Computed values

* ZnS (zinc(II) sulfide) (No. 156): HSE06 calculated smallest direct gap 3.407 eV; vs experiment: ZnS (zinc blende, F-43m): band gap = 3.7 eV